vapor-phase CoH(CO)3 splitting into neutral CoH(CO)2 and CO fragments by ωB97M-V//ωB97X-D3(BJ) (remark: not checked against measurements; unsure, as CCSD(T) disagrees; the double hybrid and the other functionals disagree) => BDE(0 K) 1.11 eV
an O vacancy near the interface of Al2O3 on GaN(0001), 2.7 Å into the amorphous Al2O3 from interface 1, the Ga face, (0001), of GaN against Al2O3, at a site bonded to 3 Al by HSE06 hybrid DFT (remark: one site in one model; includes a wider rearrangement of the stack; a nearby site is lower; a lower state of another sort isn't counted; the carrier is trapped on other atoms nearby; not converged with the cell's size; a lower structure may be missing; this method missed its lab check) => U_eff (q = +1) -1.14 eV
Ru (P63/mmc), jump of one solute Ta atom into a neighboring Ru vacancy, 2.64 Å jump with fractional vector 0.33, 0.67, 0.5 by RPBE + a wind-force scattering model (remark: the same calculation in r2SCAN missed its lab check; its sign is often wrong in transition metals) => electron-wind coefficient K = Z*_wind ρ for current along the jump (negative for a push along the electron flow) 113 μΩ-cm
InGaZnO4 (R3m) with Nb on 11.1% of the In sites (1.4×10²¹ cm⁻³), crystal with Ga and Zn in separate layers, periodic array of neutral dopants, at the undoped r2SCAN lattice, site symmetry m, no spin-orbit coupling by TASK on r2SCAN geometries (remark: not checked against measurements; another form is close in energy, and other methods may prefer it; one dopant per cell can't show mixed charge states; dopant states pin the Fermi level, so the carrier count is an estimate) => number of free electrons per dopant atom 0.61
reaction AlH3(N(CH3)3)* → AlH3* + N(CH3)3* on Al/Ni-terminated NiAl(110) precovered with 4.3 CO per nm², surface cell area 0.94 nm² by optB88-vdW//rev-vdW-DF2 (remark: the same calculation in rev-vdW-DF2 missed its lab check on clean surfaces' barriers; the clean surface's value is doubtful) => transition-state destabilization relative to the clean surface, both energies referenced to the gas (positive = less stable) -0.10 eV
one B atom filling a single Co vacancy 2.1 Å beneath the Al/Co-terminated (110) facet of CoAl, structural relaxation displaces boron from the site by BEEF-vdW on rescaled rev-vdW-DF2 geometries (remark: the same calculation in rev-vdW-DF2 missed its lab check on pure metals) => substitutional formation energy E_f (μ_B from gaseous BH3 minus 3/2 H2, μ_Co from ferromagnetic solid Co) 1.04 eV
dissociative electron ionisation of isolated Mo(CO)2(NH3) (products: Mo(CO)2, NH3⁺, 2 e⁻) by CCSD(T)//ωB97X-D3(BJ) (remark: not checked against measurements; some of this molecule's thresholds have a large triples correction; a ground state's spin is unsure) => thermodynamic energy threshold E_thr at 0 K 11.52 eV
SiO2 glass with six Si atoms per OH group (represented by Si36O75H6), reaction Si-O + HF → Si-F + H-O of one molecule with one Si-O bond, at one typical 1.62 Å bond of the attacked SiO4 unit, leaving O shared by 2 Si with a bond angle of 142°, transition-state values by r2SCAN+rVV10 (remark: the glass is a bond-switching model) => net Bader charge of the silicon atom under attack 3.26 e, partial charge (Bader) on the leaving O -1.56 e, net Bader charge on the reacting molecule's F -0.81 e, Bader charge on the transferred H atom 0.69 e
HfZrO4 (HZO) (Pc), Al-on-Zr substitution (AlZr), polar orthorhombic phase, Hf and Zr in alternate (001) planes, charge +1, spin 1, about C1 symmetry by PBEsol on HSE06 geometries (remark: a lower, rearranged state exists) => total spin population on the Al atoms -0.01 electrons, total spin population on the Hf atoms -0.03 electrons, total spin population on the O atoms 2.06 electrons, total spin population on the Zr atoms -0.02 electrons
O-site vacancy in 2:1 In:Ga amorphous oxide (cation atomic ratio), structure 8, 180 atoms per cell by DD-PBE0 (remark: a learned potential made the glass; not checked against measurements; the highest saddle's energy is only estimated) => migration energy for long-range transport measured from the global-minimum site, charge state +2 1.29 eV
heavily doped Ge (Fd-3m) with Te substituting for 1.56% of the host atoms (6.8×10²⁰ cm⁻³), regularly spaced neutral dopants, constrained to the pristine r2SCAN cell, no SO coupling, CBM assigned to the L point by r2SCAN meta-GGA (remark: not checked against measurements; the sampled k-points may miss some valleys) => Fermi energy measured from the bottom of the conduction band in the dopant-free host with as many added electrons and a uniform neutralizing background 0.526 eV
cluster of 5 Ti atoms on W(110), not reacted with the substrate by DFT (PBEsol) (remark: the same calculation in r2SCAN+rVV10 missed its lab check) => energy of the heaped or upright form less the flat-lying form 1.97 eV
SiHMe3 adsorbed on bare Ti(0001), 0.84 intact molecules per nm² by r2SCAN+rVV10 (remark: the slab's magnetism is unchecked; the slab's magnetism is probably much exaggerated; at best metastable, as a reacted form is lower in r2SCAN+rVV10) => change in surface work function due to the adsorbate -0.80 eV, absolute value of the Hirshfeld magnetic moment on the adsorbate 0.45 Bohr magnetons
dissociation of adsorbed Mo(C6H6) into adsorbed Mo and adsorbed C6H6 on the Si-terminated (112) surface of tetragonal MoSi2 by harmonic transition-state theory on rev-vdW-DF2 (remark: this method missed its lab check on barriers; only an estimate, as no saddle converged) => log10(kf/s⁻¹) at 200 °C -8.8, log10(kf/s⁻¹) at 300 °C -4.8, log10(kf/s⁻¹) at 400 °C -2.0, log10 kb (s⁻¹ per site, unit coverages) at 300 °C 10.5
hydroxylated α-Al2O3(0001), with 15.3 bridging OH per nm², Ge atom (bonded to 4 F, and to O of the surface) of intact adsorbed GeF4, coverage 0.73 per nm² by PBEsol ΔSCF on r2SCAN+rVV10 geometries (remark: its lab check passed, but had no case like this; a 3p hole stands in for the 3d one; less sure, as electrons probably drifted into a level that the hole pulls down) => Ge 3d5/2 XPS peak position on a binding-energy scale zeroed at the adsorbate-free surface's vacuum level and calibrated with one measured line 37.12 eV
bare TiN(100), surface Ti atom (bonded to 5 N, and to F of the adsorbate; 0.1 Å below the adsorbate-free surface's top heavy atom) beside reacted hexafluorobutadiene (split into C4F5 (on Ti) and F (on Ti)), coverage 0.86 per nm² by PBEsol ΔSCF on r2SCAN+rVV10 geometries (remark: its lab check passed, but had no case like this; other products may be lower) => ΔBE(Ti 2p3/2) vs. the substrate peak 0.18 eV